DFT results

| Compound | Space group | Case | Theory | Remark | Result |
|---|---|---|---|---|---|
| bare Ru(0001) | - | reaction Br* + H* → HBr (ligand's removal by adsorbed hydrogen; following HBr → Br* + H*), 1.01 nm² cell | rev-vdW-DF2//r2SCAN+rVV10 | not checked against measurements | reaction energy to the separated products 2.69 eV; ΔEr to the adsorbed product state, prior to desorption 2.22 eV; energy needed to release the adsorbed product into the gas phase 0.47 eV |
| gas-phase DEA channel CF3CH2OCF2CHF2 + e⁻ → CHF2CFOCH2CF3⁻ (as loosely bound fragments) + F | - | parent molecule: 1,1,2,2-tetrafluoroethyl 2,2,2-trifluoroethyl ether | PBE0-D3(BJ)//ωB97X-D3(BJ) | not checked against measurements | thermochemical threshold Eth(0 K) 1.96 eV |
| single Ga adatom on a free-standing h-BN monolayer containing a divacancy | - | where the adatom comes to rest | r2SCAN+rVV10 | this method missed its lab check | vertical distance from the sheet midplane 0.01 Å |
| an O vacancy in a stack of amorphous Al2O3 between TiN(001) electrodes with 5.2 more O per nm² | - | 2.1 Å from the electrode's outer plane at interface 2, at a site bonded to 1 Al + 1 Ti, 8.6×10¹³ per cm² | hybrid DFT (HSE06) | one site in one model | change in the electrode's Bader electron count caused by the defect 0.79 |
| gas-phase DEA channel GeCl(OH) + e⁻ → GeCl + OH⁻ | - | - | r2SCAN-D4//ωB97X-D3(BJ) | not checked against measurements | thermochemical threshold Eth(0 K) 2.77 eV |
| amorphous In-Ga-Zn oxide (In:Ga:Zn = 5:1:3) | - | O atom (bonded to 2 In and 2 Zn; 3.69 Å from the defect) at an O vacancy (charge +2; the missing O was bonded to 2 In and 1 Zn; nearest metals Zn at 2.0 Å, In at 2.4 Å, In at 2.5 Å, In at 3.4 Å and In at 3.5 Å) | DFT (r2SCAN) | not checked against measurements; a learned potential made the glass; without the cell's charged background, about 0.2 eV higher per unit of positive charge; with the core hole its sign may differ | initial-state chemical shift of the O 1s binding energy from its mean in the defect-free film 0.46 eV; initial-state O 1s core-level binding energy shift relative to the same atom in the defect-free structure 0.04 eV |
| reaction RhCp(CO)2* + O* → Rh(cyclo[CCHCHCHCH])(CO)2* + OH* on Rh(111) precovered with 10.2 O per nm² | - | A = 1.57 nm² | rev-vdW-DF2 | this method missed its lab check on clean surfaces' barriers | E_act vs. separately adsorbed reactants 1.93 eV |
| one In atom on free-standing graphene with a four-atom hole (one C and its three neighbours) whose 6 rim atoms each carry one H | - | - | r2SCAN+rVV10 | this method missed its lab check | depth of the deepest binding site below the free-atom energy (positive if bound) 1.67 eV; energy at the penetration transition state, referenced to the free atom 0.71 eV; lowest-energy-site energy with respect to bulk indium 0.97 eV; formation energy of the pass-through transition state, referenced to bulk In 3.35 eV; ΔE at the most stable site, relative to an adatom on the defect-free sheet -0.73 eV; transition-state energy of through-layer migration, adatom on the pristine layer as reference 1.65 eV |
| Pd2Si | P-62m, #189 | - | DFT (r2SCAN) | not checked against measurements | bulk Sharvin conductance per unit area in the [11-20] direction at room temperature 0.357 ×10¹⁵ S/m² |
| clean (100) surface of tungsten | - | one impact of a neutral 25 eV He atom, incident along the normal, on a line that passes 0.42 Å from W at the top and 1.76 Å from W 1.5 Å below the top, slab at 0 K | r2SCAN molecular dynamics | one trajectory, not a mean | maximum depth reached by the incident He (zero at the highest slab atom, positive into the slab) -0.87 Å; nearest approach of the impinging particle to any tungsten atom 1.02 Å; maximum W recoil energy in the slab 1.51 eV |
| one H2 molecule on free-standing monolayer 1H-WS2 with one S vacancy in the upper face | - | - | rev-vdW-DF2 on r2SCAN+rVV10 geometries | r2SCAN+rVV10 missed its lab check on the few such cases measured; the molecule can also react with the sheet | adsorption energy (in its physisorption well on the upper side, negative if bound) -0.081 eV |
| CuAl2 | I4/mcm | randomly placed interstitial H atoms, 2.9 per 100 lattice sites | DFT-PBEsol | - | RMS atomic displacement from lattice sites 0.08 Å; largest principal strain against the perfect crystal at equal volume (in any cell, uncertain by up to 2 points) 1.1 %; average number of aluminum atoms coordinating an interstitial 2 |
| a free-standing (111) film of 2 cation layers cut from polar orthorhombic (Pca21) Hf0.5Zr0.5O2 | - | polar axis c, Hf and Zr in alternate planes, with 1 × (OH⁻ added on the positive face and H⁺ added on the negative face) per 45 Å² cell | r2SCAN on r2SCAN+rVV10 geometries | not checked against measurements; sensitive to the arrangement of H | vacuum-level shift on going from the negatively to the positively polarised face 0.39 eV |
| the gas-phase dissociative electron attachment e⁻ + SiCl2Br → SiClBr + Cl⁻ | - | - | r2SCAN-D4//ωB97X-D3(BJ) | not checked against measurements | thermochemical threshold Eth(0 K) -0.43 eV |
| gas-phase ion-pair formation e⁻ + ScEtCl2 → ScCl2⁻ + C2H5⁺ + e⁻ | - | - | PBE0-D3(BJ)//ωB97X-D3(BJ) | not checked against measurements | thermochemical threshold Eth(0 K) 9.56 eV |
| wurtzite AlN | P6_3mc, #186 | (C_N + Ge_Al) complex, charge 0, atom: Al with 3 N at 1.90 to 1.91 Å and 1 C at 1.92 Å, 1.9 Å from the defect | r2SCAN ΔSCF | such values missed their lab check, which had only other elements | Al 2p BE shift vs. pristine crystal -0.62 eV; initial-state term of ΔEB(Al 2p) (defective minus perfect crystal) -0.50 eV; final-state contribution to the Al 2p core-level shift relative to the perfect crystal -0.12 eV |
| amorphous In-Ga-Zn-O (In:Ga:Zn = 2:3:1) | - | In atom (bonded to 5 O; to 6 O without the defect; 2.80 Å from the defect) at an O vacancy holding one H (charge -1; as H on metal; the missing O was bonded to 1 In, 2 Ga and 1 Zn; nearest metals Zn at 1.5 Å, Ga at 1.8 Å, Ga at 2.1 Å, Zn at 2.6 Å and In at 3.6 Å) | LAK on r2SCAN geometries | such values missed their lab check, which had only other elements; a learned potential made the glass; metals trap two of the electrons, and in HSE06 such forms are almost never as stable as charge +1 | indium-115 quadrupolar coupling C_Q 163 MHz |
| clean molybdenum (110) surface | - | reaction MoCl5 → MoCl5* (between the inhibitors) at a full inhibitor layer of 1-octanethiol (bound by OctSH → C8H17S* + ½ H2; 5.9 per nm²), less one molecule per cell,, supercell area of 1.54 nm² | r2SCAN+rVV10 | not checked against measurements; the inhibitors move aside, over an unknown barrier; the reference layer relaxed to a lower form; the top may be a constrained point on the way into the layer | transition-state level, with the zero of energy at the separated reactants -0.55 eV |
| an extra Na atom in organosilicate glass (SiCOH) with one methyl group to three Si | - | charge +1, Fermi level at mid-gap, mean over cells' lowest sites | DFT (r2SCAN) | not checked against measurements; the glass is a bond-switching model | E_sol (ref. bulk Na) -1.44 eV; dissolution energy with respect to a free Na atom -2.52 eV |
| amorphous Si52N56H16 (a model of Si-rich SiN:H at 13 at.% H concentration) | - | reaction Si-N + HF → Si-F + H-N of one molecule with one Si-N bond, at one 1.78 Å bond picked for a low transition state, with the attacked Si bonded to 3 N and 1 Si, and the leaving N to 3 Si at angles of 103° and 113° to the bond, with the molecule beside it, before it reacts | r2SCAN+rVV10 | the glass is a bond-switching model | q_Bader(attacked Si) 2.68 e; atoms-in-molecules (AIM) net charge of the leaving nitrogen -2.29 e; partial charge (Bader) on the molecule's F -0.80 e; net Bader charge on the transferring H 0.72 e |
| amorphous SiO2 with 4.1 OH per 100 Å² of surface | - | tricarbonyl(cycloheptatriene)molybdenum adsorbed on a full inhibitor layer of (dimethylamino)trimethylsilane (bound by SiMe3(NMe2) + H* → SiC3H9* + C2H7N; 2.8 per nm²), less one molecule per cell,, supercell area of 1.45 nm² | transition-state theory on rev-vdW-DF2//r2SCAN+rVV10 | not checked against measurements; one patch of a glass that a learned potential made; the slab has a lower form; with estimated vibrations | Arrhenius desorption activation energy of the intact molecule at 250 °C 0.58 eV; log10 k_des (k_des in s⁻¹) for desorption of the intact molecule at 150 °C 11.0; log10 k_des (k_des in s⁻¹) for desorption of the intact molecule at 250 °C 12.4 |
| the gas-phase reaction GaCpCl2 → GaCl2 + Cp | - | - | ωB97M-V//PBE0-D3(BJ) | not checked against measurements | ΔH_diss(298 K) of the bond 254.0 kJ mol⁻¹; ΔG (298 K, 1 bar) 197 kJ mol⁻¹; ΔG (500 K, 1 bar) 158 kJ mol⁻¹; ΔG (700 K, 1 bar) 119 kJ mol⁻¹ |
| aqueous-phase scission of the yttrium–oxygen bond in Y(OH)F(H2O)-OY(OH)2(H2O) (a molecular model for Y2O3) by H3PO4 | - | alternative path (not the lowest found) with the incoming ligand adding to the metal first, 3 extra explicit waters, 1 M etchant | r2SCAN-D4/SMD//B3LYP-D4 | this method missed its lab check; rough, as a constrained structure stands in for a saddle; the metal has fewer neighbors than in many solids, so may react far more easily than its film; the metal may hold too few waters; ωB97M-V's barriers on metals are below measured ones; forms with a further bridge, which can be much lower, were left out | activation free energy at 25 °C (largest rise from the reactants or any earlier minimum) 33.8 kJ mol⁻¹ |
| indium gallium oxide (amorphous, 1 In per 5 Ga) | - | O atom (neighbours Ga at 1.83 Å (which has 4 O), Ga at 2.01 Å (5 O), In at 2.24 Å (5 O); 3.27 Å from the defect) at an O vacancy (charge 0; the missing O was bonded to 2 In and 2 Ga; nearest metals In at 2.0 Å, In at 2.0 Å, Ga at 2.1 Å, Ga at 2.5 Å and Ga at 3.1 Å) | DFT (r2SCAN) | not checked against measurements; a learned potential made the glass; with the core hole its sign may differ | initial-state chemical shift of the O 1s binding energy from its mean in the defect-free film -0.28 eV; initial-state O 1s core-level binding energy shift relative to the same atom in the defect-free structure -0.46 eV |
| low-density amorphous InGaZnO4 (5.24 g/cm³) | - | Ga atom (neighbours O at 1.85, 1.86, 1.88 and 1.91 Å; nearest metal Ga at 3.00 Å; 4.52 Å from the defect) at an O vacancy (charge +1; the missing O was bonded to 2 Ga and 1 Zn; nearest metals Ga at 1.6 Å, Ga at 1.8 Å, Zn at 2.0 Å, Zn at 3.1 Å and Ga at 3.7 Å) | DFT (r2SCAN) | not checked against measurements; a learned potential made the glass; this method's Ga and In couplings were 30 to 70% too small in two measured radicals; the isotropic part lacks core polarization; this form is never the stable one in HSE06 | isotropic hyperfine coupling a_iso of gallium-69 53.9 MHz; ⁶⁹Ga hyperfine tensor eigenvalue closest to zero 49.8 MHz; principal value of A(⁶⁹Ga) with the second-largest magnitude 50.4 MHz; ⁶⁹Ga hyperfine coupling Azz (largest-magnitude principal value) 61.6 MHz |
| InAl7N8 | Cm, #8 | Si_In, chemically ordered alloy, elemental reservoirs (Δμi = 0 for all species) | rev-vdW-DF2 with HSE06 band edges | not checked against measurements | formation energy (EF = Eg/2) -3.77 eV; thermodynamically stable charge state at EF = E_VBM + Eg/2 1 e |
| Si(100)-(2×1):H with one H per dimer atom | - | reaction Si-H* + Ru(PhEt)(Et-chd) → Si-Ru(Et-chd)(PhEt·H)* (Ru(PhEt)(Et-chd) = (1-ethyl-1,4-cyclohexadiene)(ethylbenzene)ruthenium), supercell area of 1.18 nm² | r2SCAN+rVV10 | crowded by its periodic images | H–C separation at the saddle point for the bond that forms 1.67 Å; Ru–Si separation at the saddle point for the bond that forms 2.47 Å; dTS(Si–H) of the bond cleaved in the reaction 2.57 Å; lower limit on the imaginary-mode wavenumber at the TS 689 cm⁻¹ |
| gaseous AlF3(py)⁺ | - | doublet, cation of: trifluoro(pyridine)aluminium | ωB97X-D3(BJ) | - | q_Hirshfeld(Al) 0.66 e; Hirshfeld charge on each F atom -0.30 e; Hirshfeld charge on the pyridine ligand 1.24 e; unpaired spin population on aluminum from Hirshfeld analysis 0.00; spin population (Hirshfeld) of each fluorine atom 0.00; Hirshfeld spin population on the pyridine ligand 1 |
| hydrogen-terminated germanium (110) with one Ge-H bond per top-layer atom | - | etch step (*Ge)(*GeH)2GeH + H2O(g) → (*GeH)2GeH(OH) + *GeH (H2O breaking the Ge-Ge back bond), in-plane cell area of 1.36 nm² | rev-vdW-DF2//r2SCAN+rVV10 | r2SCAN+rVV10 missed its lab check on barriers; a higher saddle may lie on the way; the saddle covers only a later part of the step; the saddle covers only part of the step | energy barrier for the reverse reaction 0.54 eV |
| ZrN | Fm-3m, #225 | vacancy-mediated migration of Na, substituting for Zr, as a complex with a vacant Zr site | optB86b-vdW on r2SCAN geometries | not checked against measurements | Eb(solute–vacancy), with Eb > 0 for attraction 0.01 eV |
| gaseous Mg(NH2)⁺ | - | singlet, cation of: amidomagnesium | ωB97X-D3(BJ) | - | E_ZPE 0.641 eV |
| 3C-SiC | F-43m | Ni on Si's site, net spin 1 μB at charge +1 and 2 μB at charge 0 | HISS + one-dimensional multiphonon theory with HSE06 coupling | from an extrapolated curve; such values missed their lab check badly, and real capture can be far faster | direct multiphonon-emission cross section for valence-band hole capture at room temperature, q = 0 4.2e-16 cm² |